Calculated properties

At the r²SCAN level, H diffusion along the Σ7 (0001) twist grain boundary in hcp Ru (remark: this method missed its lab check) shows an activation energy for migration of interstitial H along [3-1-20] of 0.60 eV and an activation energy for migration of interstitial H along [-15-40] of 0.60 eV.
According to PBEsol ΔSCF on r²SCAN+rVV10 geometries, a surface Cu atom (bonded to 9 Cu, and to C and Co of the adsorbate; 0.1 Å above the adsorbate-free surface's top heavy atom; one of 6 alike) beside reacted Co2(CO)8 (split into 2 × C4CoO4 (on Cu)) on bare Cu(111) (coverage 1.14 per nm²) (remark: its lab check passed, but had no case like this; other products may be lower) has a BE(Cu 2p3/2) relative to the Fermi edge with single-line experimental calibration of 933.03 eV and a Cu 2p3/2 BE shift from the substrate signal of 0.22 eV.
At the r²SCAN level, an O atom (bonded to 3 In; 2.29 Å from the defect) at interstitial H (charge -1; as a hydroxyl; nearest metals Zn at 2.4 Å, In at 2.6 Å, In at 2.7 Å, In at 3.0 Å and In at 3.3 Å) in amorphous oxide with a metal composition of In:Ga:Zn = 4:1:1 (remark: such values missed their lab check; a learned potential made the glass; metals trap two of the electrons, and in HSE06 such forms are almost never as stable as charge +1; includes a lasting rearrangement of the glass) shows a ¹⁷O NMR quadrupolar coupling parameter C_Q of 5.14 MHz and an asymmetry parameter of the nuclear quadrupole interaction of 0.32.
At the r²SCAN level, Os (P63/mmc) (in tension along [10-10], other stresses relaxed) shows an elastic strain energy per atom under a tensile strain of 1% of 2.9 meV/atom, an elastic strain energy per atom under a tensile strain of 2.5% of 17.5 meV/atom, an elastic strain energy per atom under a tensile strain of 5% of 65.2 meV/atom, an elastic strain energy per atom under a tensile strain of 7.5% of 136.7 meV/atom, an elastic strain energy per atom under a tensile strain of 10% of 225.9 meV/atom and an elastic strain energy per atom under a tensile strain of 12.5% of 327.1 meV/atom.
According to PBEsol on r²SCAN geometries, the recoil ejection of O from the surface of aminated monoclinic HfO₂ (001) carrying 3.8 μ-NH₂ per nm² plus 3.8 μ-OH per nm² (O recoil perpendicular to and away from the surface, site 1.25 Å below the outermost atom, 2 O–Hf surface bonds, cell area 1.06 nm², 0 K) (remark: not checked against measurements) has an unrelaxed removal energy of neutral O (all atoms fixed) of 9.96 eV.
According to PBEsol on r²SCAN+rVV10 geometries, the TiN/o-Hf₀.₅Zr₀.₅O₂/TiN stack in short circuit ((001)-oriented Pca2_1 film, Ti-terminated (111) electrodes) (tFE = 8 cation layers, ordered cations, B1-TiN strained to the FE lattice, abrupt monodomain model, P vs. cubic fluorite) (remark: not checked against measurements; the film became distorted at an interface) has an E⊥ in the film (normal to the film plane, negative if opposing P) of -2.7 MV/cm.
At the r²SCAN level, a Zn atom (bonded to 5 O; 3.71 Å from the defect) at an O vacancy with one H 2.9 Å away (charge -1; as H on metal; the missing O was bonded to 1 Ga and 2 Zn; the metals nearest to the vacant site are Ga at 1.5 Å, Zn at 1.7 Å, Zn at 1.8 Å, Zn at 2.7 Å and Ga at 3.3 Å) in amorphous oxide with a metal composition of In:Ga:Zn = 1:3:6 (remark: such values missed their lab check; a learned potential made the glass; metals trap two of the electrons, and in HSE06 such forms are almost never as stable as charge +1) shows a ⁶⁷Zn NQCC (C_Q) of -6.0 MHz and an asymmetry parameter of the nuclear quadrupole interaction of 0.70.
According to HSE06 + transition-state theory with r²SCAN prefactors, V_O in amorphous Ga-Zn-O (Ga:Zn = 1:1 at. ratio) (mean across sites) (remark: a learned potential made the glass; not checked against measurements) has a log10(k/s⁻¹) for the lowest-barrier vacancy jump at 100 °C, q = +2 of 2.2.
According to CCSD(T)//ωB97X-D3(BJ), neutral Br atom loss from gas-phase AlBr₃(thf) on electron-impact ionization, e⁻ + AlBr₃(thf) → AlBr₂(thf)⁺ + Br + 2 e⁻ (thf: tetrahydrofuran) (remark: not checked against measurements) has a thermochemical threshold at 0 K of 10.17 eV.
According to HSE06-D3(BJ)//r²SCAN+rVV10, the reaction CoCp(CO)2 → Co(C5H5)(CO)* + CO (neutral ligand's displacement) on β-Si3N4(0001) with 6.0 NH2 and 6.0 NH per nm² (1.50 nm² cell) (remark: not checked against measurements) has an adsorption energy before reaction, E(adsorbed) − E(separated) of -0.58 eV, an E_rxn (separated products vs. separated reactants) of 0.64 eV, an E(adsorbed products) − E(separated reactants), before desorption of 0.41 eV and an energy cost of desorbing the gaseous product from the surface of 0.23 eV.
According to r²SCAN+rVV10, 1T-HfSe₂ monolayer, free-standing, with adjacent upper-face and lower-face Se vacancies at minimum separation and one Mg atom (at the relaxed adatom position) (remark: the spin state depends on the k-mesh) has a Hirshfeld magnetic moment of Mg of 0.00 μB and a total spin moment of the cell of 0.0 μB.
According to r²SCAN+rVV10, one NO molecule in TiSi₂O₆ glass (at one cell's bottleneck, in a ring of 3 Ti, 3 Si and 6 O atoms, centred 2.16 Å from the nearest atom of the undisturbed glass, closest contact N to O 2.32 Å) (remark: not checked against measurements; a learned potential made the glass; the search can miss sites where the gas takes an electron or reacts) has a bottleneck energy of the easiest permeation path through the glass, relative to the permeant in vacuum of 0.67 eV, an activation energy for diffusion, from the most stable site to the top of the easiest path through the glass of 1.06 eV and a ZPE correction to the permeation barrier of 0.06 eV.
At the r²SCAN level, the substitutional-interstitial Mn-O pair (Mn on the Al site) in RuAl (No. 221) (CsCl-type, 108 sites, 3.38 Å separation, no host atom shared as a neighbour, O surrounded by 2 Al and 2 Ru) (remark: not checked against measurements; the lone Mn would take another site where the host is poor in Ru) shows a pair binding energy (positive when binding is favorable) of -0.076 eV.
At the HSE06+D3(BJ) level, an O dangling bond (backed by one Al) with added H near the interface of amorphous Al2O3 on monolayer MoS2 (z = 0.3 Å into amorphous Al₂O₃, with z = 0 at interface 2) (remark: one site in one model; includes a wider rearrangement of the stack; a lower structure may be missing; a form with H as a separate proton is probably lower; not checked against measurements) shows a passivation energy relative to a free H atom (positive for binding), EF at the valence-band edge of monolayer MoS₂ of 3.19 eV.
According to ωB97X-D3(BJ), the exchange reaction TaH(CH₃)₃Cl(g) + BH₃(g) → TaH₂(CH₃)₃(g) + BH₂Cl(g) has a r_Ta–H (new bond in product 1) of 1.77 angstrom, a Mayer bond order of the first product's new tantalum–hydrogen bond of 0.97 and a Ta Hirshfeld charge (first product) of 0.64 e.
According to r²SCAN+rVV10, the reaction La(acnac)2* + Cl* → La vacancy + LaCl(acnac)2(g) (acnac = 4-iminopent-2-en-2-olate) at a top La atom (originally bonded to 8 Cl) on LaCl₃(10-10) (1.96 nm² supercell) (remark: not checked against measurements) has an energy change on desorption of the etch product of 4.80 eV.
At the GGA-PBEsol level, N-substituted o-HfO₂ (Pca2₁, polar) with N on 3.12% of anion sites and compensating vacancies on 1.56% of O sites ((111) film strained 0% biaxially, Hf₃₂O₆₁N₂ model cell, uniform switching in which each polar layer turns spacer and each spacer turns polar) (remark: not checked against measurements; another path to the same state is lower) shows an energy barrier to polarisation reversal, ΔEb of 104.6 meV per formula unit.
At the PW6B95-D3(BJ)//ωB97X-D3(BJ) level, the gas-phase oxidative addition of SiH₂Cl₂ to Ir(CH₂CHCH₂)(CO)₃ to form IrH(CH₂CHCH₂)(SiHCl₂)(CO)₃ (remark: the same calculation in ωB97M-V missed its lab check on transition metals' reaction enthalpies) shows a heat of reaction ΔH at 298 K of -51.4 kJ mol⁻¹.
According to HSE06, a near-interfacial In DB backed by one O and two P in the HfO₂/InP(001) heterostructure (In-terminated substrate) (depth 1.0 Å in InP from interface 2, between its lower cation-terminated (001) face and HfO₂) (remark: one site in one model; shallow levels aren't counted) has a lowest-energy charge state over the entire InP bandgap of 1 e.
According to rev-vdW-DF2, Co(CO)₄ adsorbed on the mixed cobalt/silicon-terminated (100) face of CoSi already covered with 5.1 CH₃ species per square nanometer (supercell area of 1.17 nm²) (remark: a pose with a barely broken bond is lower; an adsorbed state may be short-lived; it may split as it lands) has a shortest adsorbate-to-substrate Co–Si bond distance of 2.37 angstrom, a shortest bond between an Co atom of the adsorbate and an Co atom of the surface of 2.60 angstrom, a shortest adsorbate-to-substrate C–Co bond distance of 1.81 angstrom, a max. Co-C bond length (adsorbate) of 2.06 angstrom and a max. C-O bond length (adsorbate) of 1.18 angstrom.
At the HSE06 on r²SCAN geometries level, an In atom (bonded to 5 O; 3.62 Å from the defect) at an O vacancy (charge +2; the missing O was bonded to 1 In and 2 Ga; nearest metals Ga at 2.1 Å, In at 2.2 Å, Ga at 2.6 Å, Ga at 2.8 Å and In at 3.6 Å) in amorphous In-Ga-O with In:Ga = 2:1 (remark: such values missed their lab check, which had only other elements; a learned potential made the glass; includes a lasting rearrangement of the glass; the sign means little, as η is near 1) shows a C_Q(¹¹⁵In) of -323 MHz.
At the r²SCAN level, a Cu–Te defect pair (Cu(Ga)–Te(As)) in cubic GaAs (in the q = -1 charge state) (remark: such values missed their lab check, which had only other elements; one k-point can split like atoms by about 0.3 eV) shows an initial-state EB(defective) − EB(pristine) for Ga 2p, averaged over 3 atoms 3.3 Å from the defect center of -0.04 eV, an initial-state EB(defective) − EB(pristine) for Ga 2p, averaged over 5 atoms 4.1 Å from the defect center of -0.35 eV and an initial-state EB(defective) − EB(pristine) for Ga 2p, averaged over 3 atoms 4.9 Å from the defect center of -0.39 eV.
According to ωB97M-V/SMD//B3LYP-D4, the sixth transition state in the aqueous cleavage of the Si-N bond of Si(NH2)2F-N(SiH3)2 (a cluster model of silicon nitride) by water (helped by NH3) (3 further explicit waters, etchant at 1 mol/L, associative path; at this point: H transfer) has a Si(central)–N(leaving) Wiberg index of 0.47, a charge of the central Si in Knizia's intrinsic atomic orbital scheme of 1.80 e and an IAO charge on the leaving N of -1.16 e.
At the LAK on r²SCAN geometries level, an O atom (bonded to 3 Ga at 1.84 to 1.91 Å) in amorphous oxide with a metal composition of In:Ga:Zn = 1:4:1 (pristine structure from quench run 5) (remark: such values missed their lab check; a learned potential made the glass) shows a ¹⁷O NMR quadrupolar coupling parameter C_Q of 5.75 MHz.